Simulation summary

We ran HSE06 (relaxed in HSE06) on a single N₂ molecule in an interstitial position in amorphous InGaZnO₄ cooled from the melt at 270 K/ps (at the edge of a void, where it stays intact as N₂ at net charge 0, neither N attached to a metal, electron chemical potential at the CBM, N₂ gas reservoir) (remark: a learned potential made the glass; not checked against measurements; without dispersion; one site in one model) and found that its charged-state formation energy (q = 0) is 1.12 eV.
When the aqueous cleavage of the Si-O bond of Si(CH3)3-OSi(OH)3 (a cluster model of a silylated oxide or low-k film) by HO2⁻ (keeping its O-O bond) (associative attack at 1 molar etchant, with 3 more water molecules included explicitly) is calculated with PBE0-D3(BJ)/SMD//B3LYP-D4 (remark: this method missed its lab check), the overall free-energy barrier ΔG‡ (25 °C, largest climb from the reactants or any earlier minimum) is 87.2 kJ/mol and the common logarithm of the transition-state theory (TST) rate per bond per second in 1 molar etchant at 25 °C is -2.5.
We ran LDA on polar orthorhombic (Pca21) Hf0.5Zr0.5O2 ((111) film at +3% biaxial strain, one quasi-random Hf16Zr16O64 cell, single domain, axis 1 the long one and 3 along the polarization as counted from fluorite) (remark: not checked against measurements) and found that its elastic constant C44 is 80 GPa, its elastic constant C55 is 64 GPa and its elastic constant C66 is 107 GPa.
We ran CCSD(T)//ωB97X-D3(BJ) on the gas-phase dissociative electron attachment e⁻ + GaH3(PMe3) → GaH2(PMe3)⁻ + H (remark: not checked against measurements) and found that its thermochemical threshold at 0 K is 2.77 eV.